Compound & Space group & System & lab value & Method & Remark & Result \\
\hline
Cu$_2$Au$_3$Pd$_3$ & Immm, orthorhombic & (100) facet, slab thickness = 3.9 Å & - & rev-vdW-DF2 & - & vacuum work function 5.37 eV \\
Zn$_3$CdSe$_2$Te$_2$ & Pmm2, orthorhombic & - & - & DFT-r2SCAN & - & unit-cell parameter a 4.233 Å; lattice parameter b 4.256 Å; cell parameter along the c axis 12.01 Å \\
HfBaSe$_3$ & Cmcm, orthorhombic & (001) facet, slab thickness = 10.4 Å & - & DFT-PBEsol & - & calculated E$_{gap}$ 1.17 eV \\
ZnCuAuHf & F$\bar{4}$3m, cubic & - & - & DFT (LDA) & doubtful: it includes the strain energy of another functional's geometry & E$_f$ -0.35 eV atom⁻¹ \\
Mg6GaSn & P4/mmm & Al substituting for Sn, 1 in 8 & - & DFT-PBEsol & - & ΔE$_{sub}$ 0.68 eV \\
SnSSe & F$\bar{4}$3m, cubic & S-site Cl (Cl$_{S}$), 1 out of 16 & - & PET-OMat-S (machine-learned potential) & - & ΔE$_{sub}$ -1.00 eV \\
NbTa$_2$Sb & P4$_2$/mmc, tetragonal & neutral Ta on the Sb site (Ta$_{Sb}$), 32-atom host supercell, chemical potentials taken from the elemental phases & - & DFT-r2SCAN & - & E$_{form}$ 0.69 eV \\
Bi$_3$Au$_2$ & P6$_3$/mmc, hexagonal & (0001) facet, slab thickness = 20.0 Å & - & rMGGAC & - & vacuum work function 4.21 eV \\
Cu$_4$ScLa & P6/mmm, hexagonal & (10$\bar{1}$0) facet, slab thickness = 7.3 Å & - & HISS & - & calculated E$_{gap}$ 0.00 eV \\
BaAu8Cu4 & C2/m & neutral Au-on-Cu antisite, 26-atom cell, from the pure elements & - & DFT-HSE06 & doubtful: it includes the strain energy of another functional's geometry & E$_{form}$ 0.11 eV \\
Al$_4$PAs$_2$Sb & I$\bar{4}$2m, tetragonal & (100) facet, slab thickness = 14.4 Å & - & SG4 & - & ionization potential 4.93 eV \\
CuPt$_2$ & Cmcm, orthorhombic & (010) facet, slab thickness = 11.5 Å & - & TM & - & vacuum work function 5.39 eV \\
ordered HgSe$_{0.4}$Te$_{0.6}$ & I$\bar{4}$m2, tetragonal & (100) facet, slab thickness = 6.8 Å & - & DFT-r2SCAN & - & E$_{vac}$ − E$_{CBM}$ 4.46 eV \\
NbZrSe$_2$Te$_2$ & P2/m, monoclinic & Te-site Cl (Cl$_{Te}$), 1 out of 8 & - & MACE-MPA-0 (machine-learned potential) & doubtful: it includes the strain energy of another functional's geometry & ΔE$_{sub}$ -1.32 eV \\
nickel & Fm$\bar{3}$m, cubic & (111) facet, slab thickness = 8.0 Å & work function = 5.3 eV ((111) face) & DFT-PBEsol & - & vacuum work function 5.22 eV \\
Ga$_2$Cu$_2$Y & P4/nmm, tetragonal & (100) facet, slab thickness = 4.0 Å & - & mBEEF & - & vacuum work function 4.22 eV \\